Formula  Space group  System  Functional  Remark  Result
rhombohedral Mg3Zn2O5  #166  -  LDA  -  direction-averaged hole mass m_h (harmonic mean) 1.161 m0
NbSe2  I41/amd  -  MACE-MPA-0 (machine-learned potential)  -  ΔH_f -0.6 eV atom⁻¹
tetragonal SnSi2  #119  -1.5% isotropic strain within the (001) plane  LDA  -  strain energy per atom 4.569 meV/atom; direction-averaged in-plane stress σ_ip (positive for tension) -2.105 GPa
AlIn3PSb3  R3m  -  LDA  doubtful: the gap is so narrow that the bands may be inverted  direction-averaged hole mass m_h (harmonic mean) 0.506 m0
tetragonal In4AsSb3  #115  -  PET-OMAD-S (machine-learned potential)  -  lowest optical phonon frequency at Γ (imaginary shown as negative) 38.02 cm-1
Pd8In3Sn  P-6m2  -  MACE-MPA-0 (machine-learned potential)  -  bulk modulus B_0 120 GPa
orthorhombic Pt2InP  #31  uniaxial [001] strain of -1%  PBEsol  -  lattice constant a 3.518 Å; length of lattice vector b 6.468 Å; lattice constant c 5.903 Å; density 13.25 g/cm³; average nearest-neighbour interatomic distance 2.455 Å; shortest P–neighbor distance in the first coordination shell 2.365 Å
Fe2AlO4 spinel  -  +1.5% isotropic strain within the (111) plane  PBEsol  -  average DOS within approximately ±0.4 eV of the Fermi level 0.448 states/eV per atom; spin polarisation near the Fermi level -69.51 %; maximum local spin moment 3.836 Bohr magnetons; direction-averaged in-plane stress σ_ip (positive for tension) 4.515 GPa
orthorhombic ScTi3C4  #65  +1.5% isotropic strain within the (010) plane  LDA  -  average DOS within approximately ±0.2 eV of the Fermi level 0.278 states/eV per atom
orthorhombic CoNi3O4  #65  uniaxial [001] strain of +2%  r2SCAN+rVV10  -  maximum local spin moment 2.576 Bohr magnetons
cubic ZnCuRh4O8  #216  -  PBE  -  lattice constant a 8.617 Å; density 6.939 g/cm³; average nearest-neighbour interatomic distance 2.040 Å; shortest Zn–neighbor distance in the first coordination shell 2.019 Å; longest Zn–neighbour distance in the first coordination sphere 2.019 Å
KLaTi2O6  Pmm2  -  mBJ  doubtful  direction-averaged hole mass m_h (harmonic mean) 1.504 m0